DFT-r2SCAN predicts that a freestanding 0.7 nm (001) film of tetragonal Pt2Si (I4/mmm) (5 atomic layers thick, Si-terminated top and bottom, current in the [110] direction at 300 K) (remark: not checked against measurements) has a ballistic-limit G/W of 6.08 G₀/nm, a ballistic Landauer conductance per cross-sectional area G/A of 0.677 ×10¹⁵ S/m², a ballistic G/A as a fraction of the bulk value of 1.26 and a σ/σ_bulk in the constant relaxation time approximation with τ = τ_bulk of 0.785.

DFT (LDA) predicts that barium-doped Hf0.5Zr0.5O2, antipolar orthorhombic phase (Pbca), 6.25% of cation sites doped, 3.12% of oxygen sites vacant as compensation (epitaxially strained to the (111) plane of the polar phase at +2% biaxial strain, in its own lowest-energy orientation, single Hf15Zr15Ba2O62 SQS) (remark: not checked against measurements; the polar phase is strongly distorted) has a relative energy with respect to the ferroelectric Pca2_1 film of -5.2 meV per formula unit.

ωB97X-D3(BJ) predicts that gaseous Mn(SiH3)(CO)5⁻ (doublet, anion of: pentacarbonyl(silyl)manganese) has a largest ∠C–Mn–Si of 174 deg.

PBEsol + Landauer transport gives N at the Σ19 (331)[1-10] symmetric-tilt GB of fcc Cu (interstitial occupancy, solute areal density of 3.59×10¹⁴ cm⁻²) (remark: the same calculation in r2SCAN missed its lab check on pure metals' clean boundaries; may not be converged) a solute contribution to the specific grain boundary resistance of 0.265 fΩ m², a Sharvin-corrected specific resistance of 0.517 fΩ m², a R̄ of 37.5 % and a Landauer G/A of 0.7243 ×10¹⁵ S/m².

r²SCAN on HSE06 geometries predicts that a Sr_Hf center in ZrHfO4 (Pc) (polar orthorhombic phase, Hf and Zr in alternate (001) planes, charge -1, spin 1/2, about C1 symmetry, nucleus: O with 1 Hf at 2.08 Å, 1 O at 2.08 Å, 1 Zr at 2.10 Å and 1 Sr at 2.34 Å, with the most spin) (remark: this charge is never the stable one; in a test radical the isotropic part was over 25% off the all-electron value) has a Fermi contact hyperfine coupling a_iso of ¹⁷O of -84.6 MHz and a ¹⁷O anisotropic HFCC A_aniso (A∥ = A_iso + 2A_aniso) of -91.0 MHz.

DD-PBE0 on HSE06 geometries gives a Hg_Al center in corundum (Al2O3) (charge +1, spin 1, about C3 symmetry, nucleus: O with 4 Al at 1.86 to 1.98 Å, 4.74 Å from the atom with the most spin, mean of 3 alike) a Fermi contact hyperfine coupling a_iso of ¹⁷O of -2.32 MHz, a ¹⁷O anisotropic HFCC A_aniso (A∥ = A_iso + 2A_aniso) of -1.97 MHz, an eQV_zz/h at the ¹⁷O nucleus of 2.27 MHz and a spin-up minus spin-down electron count in the atom's Voronoi cell of 0.021 electrons.

DFT-r2SCAN gives an O atom (bonded to 3 Ga; to 4 Ga without the defect; 3.72 Å from the defect) at interstitial H (charge -1; as a hydroxyl; nearest metals Ga at 2.4 Å, In at 2.6 Å, In at 2.7 Å, In at 2.8 Å and In at 2.9 Å) in amorphous In-Ga oxide (In:Ga = 3:1) (remark: not checked against measurements; a learned potential made the glass; metals trap two of the electrons, and in HSE06 such forms are almost never as stable as charge +1; includes a lasting rearrangement of the glass; without the cell's charged background, about 0.2 eV higher per unit of positive charge; with the core hole its sign may differ) an O 1s binding energy shift without final-state effects, relative to the O average in the defect-free film of 0.32 eV and an O 1s binding energy shift without final-state effects, relative to the same atom in the absence of the defect of 0.13 eV.

harmonic transition-state theory on r²SCAN+rVV10//rev-vdW-DF2 predicts that the reaction Ir(MeCp)(cod)* → Ir(cyclo[C(CH2)CHCHCHCH])(cod)* + H* on Ir(211) precovered with 1.1 (MeCp) per nm² (1.82 nm² cell, cod: 1,5-cyclooctadiene) (remark: the same calculation in rev-vdW-DF2 missed its lab check on clean surfaces' barriers; may be too fast, as any rise to the separated fragments isn't counted) has a log10 of the reactive uptake coefficient at 300 °C, excluding site blocking by the layer of 0.0.

HSE06 (relaxed in HSE06) gives H interstitial in amorphous In-Sn-Zn-O (In:Sn:Zn = 1:1:1) (remark: a learned potential made the glass; not checked against measurements; some of its traps are shallow in r2SCAN, and may ionise in a larger cell) a standard deviation across sites of the energy of a hydroxyl next to two trapped electrons relative to the hydride in charge state -1 of 0.71 eV.

PBE0-D3(BJ)//ωB97X-D3(BJ) gives the formation of WOF3 and SiH3F from WOF4 and SiH3 via gas-phase abstraction (remark: the same calculation in ωB97M-V missed its lab check on activation energies; a lower saddle may exist; strong spin-orbit coupling is left out) an activation enthalpy at 298 K relative to the separated reactants on the doublet surface of 14.7 kJ mol⁻¹.

DFT-r2SCAN gives an O atom (bonded to 4 Zn; 3.09 Å from the defect) at interstitial H (charge -1; as H on metal; nearest metals Zn at 1.6 Å, Zn at 1.6 Å, Zn at 2.8 Å, Zn at 2.9 Å and Zn at 3.2 Å) in amorphous ternary oxide containing gallium and zinc in a mole ratio of 1 to 5 (remark: not checked against measurements; a learned potential made the glass; usually not the lowest form at this charge; includes a lasting rearrangement of the glass; without the cell's charged background, about 0.2 eV higher per unit of positive charge; with the core hole its sign may differ) an O 1s binding energy shift without final-state effects, relative to the O average in the defect-free film of 0.43 eV and an O 1s binding energy shift without final-state effects, relative to the same atom in the absence of the defect of 0.05 eV.

DFT-HSE06 gives Sn on Ga's site near the interface of amorphous HfO2 on amorphous InGaZnO4 (1.2 Å into the amorphous InGaZnO4 from interface 1) (remark: one site in one model; a metastable level; the glass itself may hold the carrier; includes a wider rearrangement of the stack; this method missed its lab check) a trap energy ET − EV for the 0/-1 transition, with respect to the a-InGaZnO4 valence band of 2.34 eV.

DD-r²SCAN predicts that Au on Al's site in wurtzite AlN (P63mc) (net spin 2 μB at charge 0 and 1 μB at charge -1) has a (0/-1) thermodynamic transition level above the valence band edge of 2.48 eV and a (0/-1) thermodynamic transition level below the conduction band edge of 4.16 eV.

binary-encounter-Bethe (BEB) theory on G0W0 levels//ωB97X-D3(BJ) gives gaseous SiF3(NH3) (name: amminetrifluorosilicon) (remark: not checked against measurements) a total electron ionization cross section at 70 eV of 8.97 Å², a total electron ionization cross section at 100 eV of 9.30 Å², a total electron ionization cross section at 200 eV of 8.14 Å², a total electron ionization cross section at 500 eV of 5.18 Å² and a total electron ionization cross section at 1000 eV of 3.25 Å².

ωB97X-D3(BJ) predicts that the reactant complex of the gas-phase oxidative addition Ru(Me-amd)2(CO) + HI → RuH(Me-amd)2I(CO) (singlet; Me-amd: N,N'-dimethylacetamidinate) has a scissile I–H bond distance of 1.62 Å, a MBO of the I–H bond that breaks in the reaction of 0.94, a Ru–I distance (bond formed in the reaction) of 2.63 Å, a Ru–I Mayer BO (bond made in the reaction) of 0.61, a Ru–H distance (bond formed in the reaction) of 3.26 Å and a Ru–H Mayer BO (bond made in the reaction) of 0.03.

ωB97M-V//ωB97X-D3(BJ) gives the gas-phase oxidative addition Mo(EtCp)2 + Si2H6 → Mo(EtCp)2(SiH3)2 (remark: this method missed its lab check on transition metals' reaction enthalpies) an enthalpy change of the reaction at 298 K of -179.9 kJ mol⁻¹, a molar Gibbs energy change on reaction at 100 °C and a pressure of 1 bar of -102.0 kJ mol⁻¹, a molar Gibbs energy change on reaction at 200 °C and a pressure of 1 bar of -81.3 kJ mol⁻¹, a molar Gibbs energy change on reaction at 300 °C and a pressure of 1 bar of -60.7 kJ mol⁻¹ and a molar Gibbs energy change on reaction at 400 °C and a pressure of 1 bar of -40.2 kJ mol⁻¹.